Crystal, System, Functional, Remark, Stable charge with the Fermi level at the VBM of 4H-SiC [e], Stable charge with the Fermi level at the CBM of 4H-SiC [e]
C on Si's site with added H near the interface of nitrided SiO2 on 4H-SiC(11-20), 2.3 Å into the 4H-SiC from interface 1, TASK, one site in one model; shallow levels aren't counted; the passivant doesn't stay bonded at the defect, 1, -1